With HISS, we obtain for interstitial O near the interface of amorphous ZrO2 on amorphous Al2O3 (0.9 Å into the amorphous Al2O3 from interface 1, bonded to 2 Al + 1 Zr at charge +2, bonded to 3 Al at charge -2) (remark: one site in one model; the defect moves or rebonds away from this site; not converged with the cell's size; its depth differs with its charge; the same calculation in HSE06 missed its lab check) an effective correlation energy U (charge 0) of 2.43 eV and an effective correlation energy U (charge -1) of -2.31 eV.

With PBEsol on HSE06 geometries, we obtain for As on Ge's site next to a vacancy of Ge in diamond-cubic Ge (Fd-3m) (at the measured lattice, charge -2, spin 1/2, about Cs symmetry, nucleus: Ge with 4 Ge at 2.45 to 2.49 Å, 4.32 Å from the atom with the most spin, mean of 2 alike) (remark: probably depends on the cell's size; sensitive to the k-mesh) a net spin on the atom (in its Voronoi cell) of 0.030 electrons.

Calculations on Si on La's site next to a vacancy of O in hexagonal La2O3 (P-3m1) (charge +2, spin 1/2, on the O site with 6 La at a mean 2.73 Å, about Cs symmetry, nucleus: La with 7 O at 2.38 to 2.75 Å, 6.13 Å from the atom with the most spin) with PBEsol on HSE06 geometries (remark: the isotropic part lacks core polarization) yield an isotropic ¹³⁹La hyperfine coupling a of 16.3 MHz and an axial ¹³⁹La hyperfine coupling b (A∥ = a + 2b) of 0.22 MHz.

Calculations on a lattice N atom given an initial recoil energy in BN (hexagonal BN structure, bonded to 3 B, 192-atom cell at 0 K, at r2SCAN+rVV10's lattice, kicked about 3° off [0001], 88° from pointing at a bonded neighbour, on a line that passes 0.2 Å from the B atom 3.2 Å ahead, one trajectory after a recoil of 32.6 eV) with r²SCAN (remark: not checked against measurements) yield an energy stored in the relaxed damage of 10.12 eV.